DFT results

With r2SCAN, we obtain for ZnIn2SiN4 [P21] a heat of formation of -0.5 eV per atom.

Calculations on La2TbTiO6 [P21/c] with r2SCAN+U yield a heat of formation of -3.7 eV per atom.

Calculations on Zn3MnVN4 [P31m] with r2SCAN yield a heat of formation of -0.4 eV per atom.

Calculations on CaFeRuO4 [P63mc] with r2SCAN+U yield a heat of formation of -1.8 eV per atom.

Calculations on GeSbSe [Pnna] with r2SCAN+rVV10 yield a heat of formation of -0.1 eV per atom.

Calculations on Y4Mn3Ga4Al [R3m] with r2SCAN yield a heat of formation of -0.4 eV per atom.

With r2SCAN+rVV10, we obtain for B24C3O2 [Cm] a heat of formation of -0.4 eV per atom.

Calculations on BiIrO3 [Cc] with r2SCAN+rVV10 yield a heat of formation of -1.0 eV per atom.

Calculations on Co4Ni4Pd [I4/mmm] with r2SCAN yield a heat of formation of 0.0 eV per atom.

Calculations on Mn2ZnSi3 [Amm2] with r2SCAN yield a heat of formation of -0.1 eV per atom.

Calculations on BaBeB4O8 [P21] with r2SCAN yield a heat of formation of -2.8 eV per atom.

Calculations on TiWC2 [R-3m] with r2SCAN yield a heat of formation of -0.5 eV per atom.

Calculations on GdZrO4 [P21/c] with r2SCAN yield a heat of formation of -3.3 eV per atom.

Calculations on Sc2SnO5 [P-1] (no spin) with r2SCAN+rVV10 yield a heat of formation of -3.1 eV per atom.

Calculations on Fe3InO6 [Ia-3] with r2SCAN+U yield a heat of formation of -1.7 eV per atom.

With r2SCAN, we obtain for MoRh8 [C2/m] a heat of formation of -0.1 eV per atom.

With r2SCAN+rVV10, we obtain for Y2ZrS5 [Pnma] a heat of formation of -2.2 eV per atom.

With r2SCAN+rVV10, we obtain for Ir2SiO7 [I41/a] a heat of formation of -1.3 eV per atom.

With r2SCAN, we obtain for CoNiB [P4/mbm] a heat of formation of -0.2 eV per atom.

Calculations on RhOSe [C2/c] with r2SCAN+rVV10 yield a heat of formation of -0.7 eV per atom.

With r2SCAN, we obtain for WNF [P21/c] (no spin) a heat of formation of -1.3 eV per atom.

With r2SCAN+rVV10, we obtain for Y2ZrGeSe6 [C2/m] a heat of formation of -1.6 eV per atom.

Calculations on K2NaZrSeBrF4 [I4mm] with SCAN yield a heat of formation of -2.9 eV per atom.

Calculations on orthorhombic Fe2P with r2SCAN yield a heat of formation of -0.3 eV per atom. Measurements on Fe2P (P-62m) find a formation enthalpy of -39 kcal/mol (298 K).

Calculations on Mg2VSe4F [C2/m] with r2SCAN+rVV10 yield a heat of formation of -1.5 eV per atom.

Calculations on Hg4InSbSe4 [R3m] with r2SCAN+rVV10 yield a heat of formation of -0.2 eV per atom.

With HSEsol, we obtain for Li4HgS3 [Amm2] a heat of formation of -1.1 eV per atom.

Calculations on CoSbF6 [P1] with r2SCAN+U+rVV10 yield a heat of formation of -2.4 eV per atom.

With r2SCAN, we obtain for Cs2(H3PO4)(SeO4) [P21/c] a heat of formation of -1.6 eV per atom.

Calculations on Sc4O5 [I4/m] with r2SCAN yield a heat of formation of -3.5 eV per atom.

Calculations on B4CN4 [P-3m1] with r2SCAN+rVV10 yield a heat of formation of -1.2 eV per atom.

Calculations on ZnBeSiO4 [I212121] with HSE06 yield a heat of formation of -2.5 eV per atom.